When the reaction 1/2 [RhCl(CO)2]2(g) + 1/2 H2O2(g) → Rh(s) + 2 CO(g) + 1/2 O2(g) + HCl(g) is calculated with optB88-vdW//rev-vdW-DF2 (remark: this method missed its lab check, putting depositions too far uphill), the reaction energy without zero-point or thermal corrections is 2.38 eV, the ΔG at 200 °C with each gas at 1 bar is 0.51 eV, the ΔG at 300 °C with each gas at 1 bar is 0.17 eV and the ΔG at 400 °C with each gas at 1 bar is -0.16 eV. We ran r2SCAN+rVV10//rev-vdW-DF2 on the reaction Ir(hfac)(CO)2(g) + 2 HCOOH(g) → Ir(s) + CF3CHO(g) + 7 CO(g) + 1/2 H2(g) + 3 HF(g) (hfac: hexafluoroacetylacetonate) (remark: this method missed its lab check, putting depositions too far uphill) and found that its reaction energy without zero-point or thermal corrections is 6.64 eV, its ΔG at 200 °C with each gas at 1 bar is -0.36 eV, its ΔG at 300 °C with each gas at 1 bar is -1.67 eV and its ΔG at 400 °C with each gas at 1 bar is -2.97 eV. We ran RPBE//rev-vdW-DF2 on the reaction Ti(N(CH3)2)3Cp(g) + 1/2 Si2Cl6(g) → TiSi(s) + 4 C2H4(g) + 3 HCN(g) + 1/2 H2(g) + 3 HCl(g) (remark: this method missed its lab check, putting depositions too far uphill) and found that its reaction energy without zero-point or thermal corrections is 8.00 eV, its ΔG at 200 °C with each gas at 1 bar is 0.54 eV, its ΔG at 300 °C with each gas at 1 bar is -0.82 eV and its ΔG at 400 °C with each gas at 1 bar is -2.17 eV. When the reaction Sc(N(CH3)2)3(g) + 1/3 Si3H8(g) → ScSi(s) + 3 CH3NCH2(g) + 17/6 H2(g) is calculated with rev-vdW-DF2 (remark: this method missed its lab check, putting depositions too far uphill), the reaction energy without zero-point or thermal corrections is 2.55 eV, the ΔG at 200 °C with each gas at 1 bar is -0.71 eV, the ΔG at 300 °C with each gas at 1 bar is -1.29 eV and the ΔG at 400 °C with each gas at 1 bar is -1.86 eV. We ran rev-vdW-DF2 on the reaction Ni(CH2CHCH2)Cp(g) + 16 H2O(g) → Ni(s) + 8 CO2(g) + 21 H2(g) (remark: this method missed its lab check, putting depositions too far uphill) and found that its reaction energy without zero-point or thermal corrections is 6.06 eV, its ΔG at 200 °C with each gas at 1 bar is -3.46 eV, its ΔG at 300 °C with each gas at 1 bar is -4.69 eV and its ΔG at 400 °C with each gas at 1 bar is -5.97 eV. We ran rev-vdW-DF2 on the reaction Ru(cymene)(chd)(g) → Ru(s) + cymene(g) + C6H6(g) + H2(g) (chd: 1,3-cyclohexadiene, cymene: p-cymene) (remark: this method missed its lab check, putting depositions too far uphill) and found that its reaction energy without zero-point or thermal corrections is -0.90 eV, its ΔG at 200 °C with each gas at 1 bar is -2.62 eV, its ΔG at 300 °C with each gas at 1 bar is -2.93 eV and its ΔG at 400 °C with each gas at 1 bar is -3.24 eV. When the reaction MoH2Cp2(g) + 4 Si2Cl6(g) → MoSi2(s) + 6 SiCl4(g) + 14/3 C2H2(g) + 2/3 CH4(g) is calculated with rev-vdW-DF2 (remark: this method missed its lab check, putting depositions too far uphill), the reaction energy without zero-point or thermal corrections is 7.46 eV, the ΔG at 200 °C with each gas at 1 bar is 2.60 eV, the ΔG at 300 °C with each gas at 1 bar is 1.68 eV and the ΔG at 400 °C with each gas at 1 bar is 0.77 eV. We ran r2SCAN+rVV10//rev-vdW-DF2 on the reaction of WCl₆ gas with 3 HCHO gas to form solid tungsten, 3 CO(g) and 6 HCl(g) (remark: this method missed its lab check, putting depositions too far uphill) and found that its reaction energy without zero-point or thermal corrections is 2.53 eV, its ΔG at 200 °C with each gas at 1 bar is -1.34 eV, its ΔG at 300 °C with each gas at 1 bar is -2.04 eV and its ΔG at 400 °C with each gas at 1 bar is -2.74 eV.